Computed values

Within HSE06 at r²SCAN's lattice, a Mg-for-Ga substitution neighboring an interstitial H atom in GaAs (charge 0, Cs symmetry, local vibrational mode: the highest of 5, mainly a stretch of As-H) (remark: the cell may be too small; rough, as the stretch pulls hard on its neighbours) is found to have a harmonic mode frequency ω (64-site supercell, Brillouin zone sampled at one point) of 2189 cm^-1.

The band of the bend of CH bonded to two C, Pt and Ru (the 7th highest in wavenumber of 8 such; 2 modes per cell) at the reacting site after the step Pt(MeCp)Me3 → C9H15Pt* + H* (Pt(MeCp)Me3 dissociates at a C-H bond of the ring's methyl) on clean Ru(0001) (1.0 nm² cell) was studied in DFT (PBEsol) (remark: such values missed their lab check in r2SCAN+rVV10; the product may have lower forms), where its intensity-weighted band centre (harmonic) equals 726 cm^-1.

Within rev-vdW-DF2, the band of the Ge-H stretch of GeH bonded to B and two Ge (one mode per cell) at the reacting site after the step BH3(g) → BH2* + H* (at the two atoms of one dimer (bare Ge and bare Ge)) on clean Ge(001)-(2×1) surface (2.6 nm² cell) (remark: other bonds also changed, which the equation doesn't show; the product may have lower forms) is found to have a ν̃_harm of 1886 cm^-1.

The band of the antisymmetric C-H stretch of CH3 bonded to O (mixed with the symmetric C-H stretch of CH3 bonded to C; 2 modes per cell) at the reacting site after the step Si-H* + Hf(MeCp)2Me(OMe) → Si-Hf(MeCp)2(OMe)* + CH4 on Si(100)-(2×1), with one H on each dimer atom (1.2 nm² cell) was studied in rev-vdW-DF2 (remark: the product may have lower forms), where its intensity-weighted band centre (harmonic) equals 2952 cm^-1.